Simulation summary

TM gives a W-for-Zr substitution in Zr-Zn compound ZrZn<sub>3</sub> (Pm-3m) (1 in 8) (remark: doubtful: it includes the strain energy of another functional's geometry) a substitution energy of 1.23 eV. r2SCAN predicts that an As-for-P substitution (site 1 of 3) in Y<sub>2</sub>Co<sub>12</sub>P<sub>7</sub> (yttrium cobalt phosphide) (P-6) (1 in 14) has a substitution energy of 1.11 eV. HSE06 gives a Pb-for-Pt substitution in Ti-W-Co-Pt compound TiWCoPt (Pmmm) (1 in 8) a substitution energy of 2.67 eV. TM gives a W-for-Zr substitution in Zr-Fe-Pt compound Zr<sub>2</sub>FePt<sub>9</sub> (P4/mmm) (1 in 4) (remark: not the ground state; doubtful: it includes the strain energy of another functional's geometry) a substitution energy of 3.52 eV. rVV10 predicts that Se substituting for Te (site 4 of 6) in Ge3Bi2Te6 (Cm) (1 in 18) has a substitution energy of -0.34 eV. HSE06 gives a C-for-N substitution in BaCo<sub>2</sub>N<sub>2</sub> (barium cobalt nitride) (I4/mcm) (1 in 12) a substitution energy of 0.89 eV. HSE06 predicts that Cr substituting for Ti in Ti2AlN (P63/mmc) (1 in 16) has a substitution energy of 2.00 eV. PET-OMat-S (machine-learned potential) gives a P-for-Se substitution in AgZn<sub>2</sub>GaSe<sub>4</sub> (silver zinc gallium selenide) (I-42m) (1 in 16) a substitution energy of 1.17 eV. HSE06 predicts that a Sc-for-U substitution in C15 UAl<sub>2</sub> (1 in 8) (remark: doubtful: it includes the strain energy of another functional's geometry) has a substitution energy of -1.34 eV. SevenNet-0 (machine-learned potential) predicts that a Na-for-Ca substitution (next to 4 Au and 3 Pt) in Ca-Pt-Au compound Ca<sub>2</sub>PtAu (Amm2) (1 in 12) has a substitution energy of 1.32 eV. r2SCAN predicts that P substituting for S (next to 2 Ca and 4 Sn) in CaSn3S4 (Cmmm) (1 in 16) (remark: doubtful: the cells may differ in a second way, such as a distortion that only some of them made, so their differences needn't come from the stated change) has a substitution energy of 1.37 eV. MACE-MPA-0 (machine-learned potential) predicts that a Ni-for-Ru substitution (next to 3 La and 6 Mg) in Mg-La-Ru compound MgLaRu (P31m) (1 in 9) has a substitution energy of -0.52 eV. rVV10 gives Y substituting for Ti in TiGeSe6 (P-1) (1 in 4) a substitution energy of -0.36 eV. r2SCAN gives a Hg-for-In substitution in Sr<sub>2</sub>Cu<sub>3</sub>InGe<sub>4</sub> (strontium copper indium germanide) (P-4m2) (1 in 4) a substitution energy of 0.46 eV. HSE06 predicts that a Ni-for-Cr substitution in Y-Cr-Fe compound Y<sub>2</sub>CrFe (R3m) (1 in 7) has a substitution energy of -1.56 eV. HSE06 gives an As-for-P substitution in KPO<sub>2</sub>F<sub>2</sub> (Pnma) (1 in 4) a substitution energy of 4.09 eV. AM05 predicts that a Ge-for-Al substitution (next to 4 As) in GaAl<sub>3</sub>P<sub>2</sub>As<sub>2</sub> (P-4m2) (1 in 12) has a substitution energy of 1.48 eV. r2SCAN gives a Si-for-Ni substitution in δ-Al<sub>3</sub>Ni<sub>2</sub> (1 in 18) a substitution energy of 1.67 eV. PET-OMat-S (machine-learned potential) predicts that In substituting for Cr in Cu4CrSe4 (I-42m) (1 in 4) has a substitution energy of 0.65 eV. r2SCAN-L predicts that Pb on a lattice site in 3C-Ag (1 in 27) (remark: doubtful: it includes the strain energy of another functional's geometry) has a substitution energy of 0.31 eV. r2SCAN gives an In-for-Ru substitution in WC-type RuB (1 in 18) (remark: doubtful) a substitution energy of 4.04 eV. LDA predicts that a La-for-Y substitution in Y-Zn-In compound YZnIn<sub>2</sub> (P4/mmm) (1 in 8) (remark: doubtful: it includes the strain energy of another functional's geometry) has a substitution energy of 0.39 eV. SCAN predicts that As substituting for Au in Nb3Au2 (I4/mmm) (1 in 10) (remark: doubtful: it includes the strain energy of another functional's geometry) has a substitution energy of 0.30 eV. r2SCAN+SOC predicts that a Se-for-N substitution in Hf<sub>3</sub>Zn<sub>3</sub>N (hafnium zinc nitride) (Fd-3m) (1 in 4) (remark: doubtful: it includes the strain energy of another functional's geometry) has a substitution energy of 3.50 eV.